ordered In<sub>0.25</sub>Al<sub>0.75</sub>Te (space group P6<sub>3</sub>mc), hole-type charge carriers by HSE06 + SOC => Seebeck coefficient at 900 K (doping 1e+18 per cm³) 533 μV/K, Seebeck coefficient at 900 K (doping 1e+19 per cm³) 337 μV/K, Seebeck coefficient at 900 K (doping 1e+20 per cm³) 155 μV/K, Seebeck coefficient at 900 K (doping 1e+21 per cm³) 42 μV/K
Ba<sub>2</sub>C<sub>4</sub>N<sub>4</sub>O<sub>4</sub> (space group P-1), free carriers (electrons) by r²SCAN + SOC => highest power factor over relaxation time (300 K) 8.8 ×10¹⁰ W/(m K² s), highest power factor over relaxation time (600 K) 13 ×10¹⁰ W/(m K² s), highest power factor over relaxation time (900 K) 14 ×10¹⁰ W/(m K² s)
Bi<sub>4</sub>O<sub>19</sub>Ru<sub>6</sub> (space group P1) by r²SCAN => net magnetic moment 0.0 μB/atom
CdSSeZn (space group P3m1), for T = 300 K by r²SCAN => frequency below which heat is carried (50%) 28 cm-1, frequency below which heat is carried (90%) 83 cm-1
perovskite calcium tin oxide, for T = 600 K by r²SCAN => median free path (heat carriers) 13 nm, median speed (heat carriers) 3.6 km/s, median lifetime (heat carriers) 3.8 ps
Sr2GaSbSe5 (space group Cmc21), at 600 K by r²SCAN+rVV10 => cubic forces at classical thermal displacements percent of harmonic 28, four phonon percent of heat carrying phonons scattering 19, tunnelling percent of conductivity 42
rock-salt thulium phosphide, hole-type charge carriers by r²SCAN + SOC (remark: The undoped crystal's own electrons and holes change the coefficient by 10 μV/K or more up to 10²¹ per cm³ at 300 K, up to 10²¹ at 600 K and up to 10²¹ at 900 K, and the second set's often at heavier doping and lower temperature too. Those values, of which some even have their sign reversed, hang on the overlap, and on giving electrons and holes the same relaxation time. r2SCAN can close a real gap. In the DFT code and without spin-orbit coupling, HSE06 gives these bands no gap) => highest power factor over relaxation time (300 K) 0.58 ×10¹⁰ W/(m K² s), highest power factor over relaxation time (600 K) 2.6 ×10¹⁰ W/(m K² s), highest power factor over relaxation time (900 K) 5.5 ×10¹⁰ W/(m K² s)
As<sub>4</sub>Mg (space group P4<sub>1</sub>2<sub>1</sub>2), hole-type charge carriers by r²SCAN + SOC (remark: The undoped crystal's own electrons and holes change the coefficient by 10 μV/K or more up to 10¹⁸ per cm³ at 900 K, and the second set's often at heavier doping and lower temperature too. Those values hang on the gap, and on giving electrons and holes the same relaxation time. r2SCAN usually makes a gap too narrow. HSE06 gives these bands a gap of 1.45 eV) => highest power factor over relaxation time (300 K) 16 ×10¹⁰ W/(m K² s), highest power factor over relaxation time (600 K) 31 ×10¹⁰ W/(m K² s), highest power factor over relaxation time (900 K) 39 ×10¹⁰ W/(m K² s)